Computed values

## amorphous InGaZnO4 of low density (5.24 g/cm³), In atom (bonded to 6 O; to 5 O without the defect; 2.60 Å from the defect) at interstitial H (charge +1; as a hydroxyl; nearest metals Ga at 2.3 Å, Zn at 2.6 Å, In at 2.6 Å, Zn at 3.1 Å and Zn at 3.4 Å)
HSE06 on r2SCAN geometries results
remark: such values missed their lab check, which had only other elements; a learned potential made the glass; the sign means little, as η is near 1
C_Q (e²qQ/h) of ¹¹⁵In: -230 MHz